{"formula": "CsTaO3 (caesium tantalate)", "sg": "Cmmm, orthorhombic", "xc": "DFT-HSE06", "volume per atom [Å³/atom]": 14.8}
{"formula": "ordered Hg0.25Cd0.75S0.25Te0.75", "sg": "Amm2, orthorhombic", "xc": "MACE-MPA-0 (machine-learned potential)", "volume per atom [Å³/atom]": 34.3}